First-principles data

[DFT (r2SCAN)] cubic Ba2GaTaO6 [Fm-3m], for T = 300 K: cubic anharmonic force as a percentage of the harmonic force at classical thermal displacements = 14, four-phonon scattering as a percentage of all scattering of heat-carrying phonons = 5, tunnelling contribution as a percentage of thermal conductivity = 5
[r²SCAN+rVV10] tetragonal AgMg2InTe4 [I-42m], for T = 300 K: cubic anharmonic force as a percentage of the harmonic force at classical thermal displacements = 23, four-phonon scattering as a percentage of all scattering of heat-carrying phonons = 28, tunnelling contribution as a percentage of thermal conductivity = 3
[DFT (r2SCAN)] delafossite copper indium oxide, for T = 600 K: cubic anharmonic force as a percentage of the harmonic force at classical thermal displacements = 28, four-phonon scattering as a percentage of all scattering of heat-carrying phonons = 19, tunnelling contribution as a percentage of thermal conductivity = 1
[r²SCAN+rVV10] orthorhombic SrCaMgBi2 [Cmc21], for T = 300 K: cubic anharmonic force as a percentage of the harmonic force at classical thermal displacements = 19, four-phonon scattering as a percentage of all scattering of heat-carrying phonons = 12, tunnelling contribution as a percentage of thermal conductivity = 5